{"formula": "TaV2Ge6", "sg": "C222", "xc": "PBEsol", "lowest Γ-point phonon frequency excluding acoustic modes (imaginary reported as negative) [1/cm]": 95.94}
{"formula": "hexagonal Hf2 Zr7", "sg": "P-62m, no. 189", "xc": "PBEsol", "lowest Γ-point phonon frequency excluding acoustic modes (imaginary reported as negative) [1/cm]": 49.64}
{"formula": "trigonal Cs1 Rh1 Se2", "sg": "P-3m1, no. 164", "xc": "vdW-DF2", "lowest Γ-point phonon frequency excluding acoustic modes (imaginary reported as negative) [1/cm]": 50.81}
{"formula": "cubic Co2 Cu1 Nb1", "sg": "Fm-3m, no. 225", "xc": "PET-OMat-S (machine-learned potential)", "lowest Γ-point phonon frequency excluding acoustic modes (imaginary reported as negative) [1/cm]": 199.0}